Computed values

SnMnAgTe3 (space group P2_1/m) by r2SCAN+rVV10 → calculated energy band gap 0.00 eV
YMg2Ga6 (space group P6/mmm) by r2SCAN → hyperbolic spectral bandwidth Δ(ħω) 0.00 eV, mean imaginary part of the interband dielectric function from 800 to 2500 nm 43
Pt6CoV2 (space group Fmmm) by r2SCAN (remark: metallic, and in good metals electrons carry most of the heat) → B/G ratio 2.39, v_l 4.63 km s⁻¹, shear sound velocity 2.40 km s⁻¹, mean sound velocity v_m 2.69 km s⁻¹, Θ_D 329 K, theoretical minimum κ_L 0.89 W/(m K)
ZrAgZn (space group P63/mmc) by r2SCAN → enthalpy of formation -0.19 eV/atom